Task: estimate the PBEsol + Boltzmann transport with a constant relaxation time result for AlB2-type YB$_2$ (r²SCAN geometry) (remark: the same calculation in r2SCAN missed its lab check on Hall coefficients for a constant mean free path; the mean Hall coefficient's sign depends on the scattering that is assumed).
Answer: low-field Hall coefficient R$_0$ for H ∥ a at T = 295 K 1.39 ×10⁻¹⁰ m³/C, ordinary weak-field Hall coefficient at 295 K with the field along the c axis (negative for electron-like carriers) -0.074 ×10⁻¹⁰ m³/C and direction-averaged ordinary low-field Hall coefficient R$_H$ at 295 K (negative for electrons) 0.899 ×10⁻¹⁰ m³/C

Task: estimate the RPBE//rev-vdW-DF2 result for the reaction CH3CH* → CH3* + CH* on Al/Ni-terminated NiAl(110) (remark: not checked against measurements).
Answer: reaction energy with each species adsorbed separately 0.18 eV

Task: estimate the r²SCAN-D4//ωB97X-D3(BJ) result for the gas-phase dissociative ionization e⁻ + MoO2F2 → MoO2F⁺ + F + 2 e⁻ (remark: not checked against measurements).
Answer: minimum energy thermochemically required for the reaction at 0 K 15.26 eV

Q: What does RPBE give for N_2O≡Si dangling bond near the Si(001)/Si$_4$O$_5$N$_2$ interface (1.9 Å into the amorphous Si4O5N2 from interface 1, total charge 0, reaction: Si-H → bare Si + H on a nearby anion) (remark: one path at one site in one model; not checked against measurements)?
A: The forward activation energy is 3.07 eV, the reverse activation energy is 0.57 eV and the ΔE$_{rxn}$ is 2.50 eV.